Simulation summary

According to r2SCAN+rVV10, the band of the O-H stretch of hydrogen-bonded OH bonded to Hf and Si (one mode per cell) at the reacting site before the step O-HfCl3* + tBuOH → O-HfCl2(OtBu)* + HCl (earlier: HfCl4 binds at O-H and loses Cl as HCl) on OH-terminated α-cristobalite SiO2(101) with 4.9 single Si-OH groups per nm² (1.6 nm² cell) (remark: such values missed their lab check in r2SCAN+rVV10) has a harm. freq. of 3537 cm^-1 and a harmonic wavenumber after deuteration (H → D) of 2576 cm^-1.